Calculated properties

Crystal	Case	Method	Remark	Result
amorphous Ga-Zn-O with Ga:Zn = 2:1	Ga atom (bonded to 4 O at 1.82 to 1.90 Å) (the highest in coupling of 4 such), defect-free quenched configuration #7	DFT (r2SCAN)	such values missed their lab check; a learned potential made the glass	⁷¹Ga quadrupole coupling constant (C_Q) 17.0 MHz; quadrupole asymmetry parameter η 0.13
amorphous Ga2O3	Ga atom (bonded to 4 O at 1.79 to 1.87 Å), defect-free, quenched sample 5	DFT (r2SCAN)	such values missed their lab check; a learned potential made the glass; the sign means little, as η is near 1	⁷¹Ga quadrupole coupling constant (C_Q) -15.3 MHz; quadrupole asymmetry parameter η 0.93
amorphous In-Ga-O with In:Ga = 1:2	Ga atom (bonded to 5 O at 1.91 to 2.13 Å), defect-free quenched configuration #7	HSE06 on r2SCAN geometries	such values missed their lab check; a learned potential made the glass; the sign means little, as η is near 1	⁷¹Ga quadrupole coupling constant (C_Q) 16.3 MHz
non-crystalline In–Ga–Zn oxide with [In]:[Ga]:[Zn] = 1:3:2	Ga atom (bonded to 5 O; 3.10 Å from the defect) at an O vacancy holding two H (charge 0; as two H on metals; the missing O was bonded to 2 Ga and 2 Zn; nearest metals Zn at 1.9 Å, Ga at 2.0 Å, Ga at 2.1 Å, Zn at 2.4 Å and Zn at 3.4 Å)	HSE06 on r2SCAN geometries	such values missed their lab check; a learned potential made the glass; the sign means little, as η is near 1	⁷¹Ga quadrupole coupling constant (C_Q) 16.4 MHz
amorphous Ga-Zn-O with Ga:Zn = 1:1	Ga atom (neighbours O at 1.95, 1.96, 1.98 and 2.12 Å; H at 1.55 Å; nearest metal Ga at 2.82 Å; 1.55 Å from the defect) at interstitial H (charge -1; as H on metal; nearest metals Ga at 1.5 Å, Zn at 2.1 Å, Ga at 2.7 Å, Zn at 2.9 Å and Ga at 3.1 Å)	HSE06 on r2SCAN geometries	such values missed their lab check; a learned potential made the glass; usually not the lowest form at this charge; includes a lasting rearrangement of the glass	⁷¹Ga quadrupole coupling constant (C_Q) -37.0 MHz; quadrupole asymmetry parameter η 0.18
non-crystalline In–Ga–Zn oxide with [In]:[Ga]:[Zn] = 1:4:1	Ga atom (bonded to 4 O; 3.53 Å from the defect) at an O vacancy holding one H (charge -1; as H on metal; the missing O was bonded to 1 In and 2 Ga; nearest metals Ga at 1.8 Å, Ga at 2.0 Å, In at 2.5 Å, Zn at 3.3 Å and Ga at 3.4 Å)	DFT (r2SCAN)	such values missed their lab check; a learned potential made the glass; it may ionize in a larger cell; metals trap two of the electrons, and in HSE06 such forms are almost never as stable as charge +1	⁷¹Ga quadrupole coupling constant (C_Q) -20.9 MHz; quadrupole asymmetry parameter η 0.41
amorphous Ga-Zn-O with Ga:Zn = 5:1	Ga atom (bonded to 4 O; to 5 O without the defect; 2.19 Å from the defect) at an O vacancy holding two H (charge +2; as one H on metal and a hydroxyl; the missing O was bonded to 3 Ga; nearest metals Ga at 1.8 Å, Ga at 2.0 Å, Ga at 2.2 Å, Ga at 3.1 Å and Zn at 3.6 Å)	DFT (r2SCAN)	such values missed their lab check; a learned potential made the glass	⁷¹Ga quadrupole coupling constant (C_Q) -21.3 MHz; quadrupole asymmetry parameter η 0.73
amorphous In-Ga-O with In:Ga = 1:5	Ga atom (bonded to 4 O at 1.83 to 1.92 Å), defect-free quenched configuration #7	DFT (r2SCAN)	such values missed their lab check; a learned potential made the glass	⁷¹Ga quadrupole coupling constant (C_Q) 19.7 MHz; quadrupole asymmetry parameter η 0.36